Computed values

4H-SiC in P6_3mc, substitutional Ru on the Si site, 4H polytype, charge +1, spin 1/2, on the hexagonal site of Si, about C1 symmetry, nucleus: Si with 4 C at 1.88 to 1.90 Å, 3.12 Å from the atom with the most spin by hybrid DFT (HSE06) (remark: sensitive to the k-mesh; the isotropic part lacks core polarization) -> ²⁹Si isotropic hyperfine coupling constant -10.7 MHz, axial component b of the ²⁹Si hyperfine tensor (A∥ = a + 2b) -3.85 MHz